DFT results

When α-GaPO4 (space group P3121) is calculated with HSE06 hybrid DFT, the least vertical distance from the electrons' band to the next, near its edge, in HSE06, up to 5 eV is 1.18 eV.